Calculated properties

## cubic In2MnCuF6 (indium manganese copper fluoride) in Fm-3m, No. 225
r2SCAN results
remark: doubtful
magnetization M: 0.40 μ_B/atom

## TiCo2Al2 in I4/mmm
SCAN+rVV10 results
remark: doubtful: it relaxed to a cell whose proportions differ from the given one's by over 8%
magnetization M: 0.79 μ_B/atom

## monoclinic C2CoN2SSe in Cm, No. 8
vdW-DF2 results
magnetization M: 0.14 μ_B/atom

## rhombohedral intermetallic Zr2VIn3 in R-3m, No. 166
PBEsol results
magnetization M: 0.14 μ_B/atom

## orthorhombic ordered Co2Si0.5Ge0.5 in Imma, No. 74, at the lattice parameters of Pd4SiGe
HSE06 results
magnetization M: 1.27 μ_B/atom

## tetragonal MgCoO2 (magnesium cobalt oxide) in P4/mmm, No. 123
LDA results
remark: not the ground state
magnetization M: 0.55 μ_B/atom

## monoclinic Ba2V3O9 (barium vanadium oxide) in P21, No. 4
r2SCAN+D3(BJ)-ATM results
magnetization M: 0.07 μ_B/atom

## cubic intermetallic Mn2RhIn in F-43m, No. 216, at the lattice parameters of Mn2CoIn
r2SCAN results
magnetization M: 2.01 μ_B/atom

## cubic intermetallic VPt in Pm-3m, No. 221
r2SCAN results
magnetization M: 1.28 μ_B/atom

## cubic intermetallic TiMn2Ga in Fm-3m, No. 225
MGGAC results
remark: doubtful
magnetization M: 1.27 μ_B/atom

## tetragonal intermetallic WNi in P4/mmm, No. 123, at the lattice parameters of WIr
PBEsol+SOC results
magnetization M: 0.00 μ_B/atom

## monoclinic Cl4MoOTl in C2, No. 5, (100)-plane biaxial strain: +0.75%
rVV10 results
magnetization M: 0.14 μ_B/atom